Simulation summary

- osmium monosilicide (space group Pm-3m, cubic), off-center substitutional O at the Os site: RPBE (remark: not checked against measurements) formation energy above that of the most favorable O site, at the Os-rich extreme where the formation energy of a native defect falls to zero 0.19 eV
- hafnium monosilicide (space group Pnma, orthorhombic), (O$_{\mathrm{i}}$–V$_{\mathrm{Hf}}$) defect complex: DFT (r2SCAN) (remark: not checked against measurements) formation energy above that of the most favorable O site, at the Hf-rich extreme where the formation energy of a native defect falls to zero 6.26 eV, formation energy above that of the most favorable O site, at the Si-rich extreme where the formation energy of a native defect falls to zero 0.00 eV, ΔE$_f$ relative to the most stable O site (midpoint chemical potentials) 2.34 eV
- IrAl (space group Pm-3m, cubic), (O$_{\mathrm{i}}$–V$_{\mathrm{Al}}$) defect complex: DFT (PBEsol) (remark: not checked against measurements; a lower pair with a displaced host atom isn't counted; may not be converged with the cell's size; only metastable, as the same atoms are lower as a pair) formation energy above that of the most favorable O site, at the Ir-rich extreme where the formation energy of a native defect falls to zero 2.43 eV, formation energy above that of the most favorable O site, at the Al-rich extreme where the formation energy of a native defect falls to zero 2.76 eV, ΔE$_f$ relative to the most stable O site (midpoint chemical potentials) 2.59 eV